Simulation summary

When ordered Sn0.25Si0.5Ge0.25 [Fmm2, no. 42] is calculated with PBEsol, the computed energy band gap is 0.00 eV.

When a (100)-oriented surface of titanium monosilicide [Cmmm, no. 65] (7.3 Å thick film) is calculated with RPBE, the computed energy band gap is 0.00 eV. Experimentally, bulk TiSi (Pnma) has a band gap of 0 eV (metallic, no gap).

We ran PBE on a (11-20)-oriented surface of ordered Ga0.5Al0.5N [R3m, no. 160] (9.4 Å thick film) and found that its E_vac − E_CBM is 3.58 eV.

We ran PBEsol on the (110) surface of α-Sn [Fd-3m] (4.6 Å film, hydrogen-capped) and found that its slab thickness between the outermost non-H nuclei is 2.219 Å and its minimum interatomic distance excluding H atoms is 2.789 Å.

When a neutral aluminum interstitial in α-yttrium trialuminide (calculated in a cell of 24 atoms) is calculated with LAK, the DOS within ~0.4 eV of E_F is 0.258 states/eV per atom.

We ran PBEsol on Li2AlGa2As [P3m1] and found that its ΔE_f is -0.25 eV per atom.

When a (001)-oriented surface of epsilon-FeSi-type nickel monosilicide (4.5 Å thick film) is calculated with r2SCAN (remark: doubtful: it includes the strain energy of another functional's geometry), the surface energy γ is 1.07 J/m^2.

We ran HSE06@PBE on a (11-20)-oriented surface of ordered Cd0.5Zn0.5S [R3m, no. 160] (7.9 Å thick film) and found that its computed energy band gap is 3.04 eV.

We ran LAK on a neutral Si vacancy in stishovite (SiO2) [P42/mnm] (24-atom cell) and found that its total magnetic moment per cell is 3.944 μB and its largest local magnetic moment (spin contribution) is 0.540 μB.

We ran r2SCAN on Cd2ZnSSe2 [Cm, no. 8] and found that its lattice parameter along the a axis is 15.34 Å, its b-axis length is 4.151 Å, its c-axis length is 10.02 Å and its angle β between the conventional lattice vectors a and c is 105.5 °.

We ran r2SCAN on substitutional arsenic on the selenium site in a sheet of gallium selenide (1-in-18 replacement) and found that its E_vac − E_VBM is 5.77 eV.

When rhodium silicide [P21/c, no. 14] is calculated with PBEsol (remark: doubtful), the DOS within ~0.2 eV of E_F is 0.092 states/eV per atom.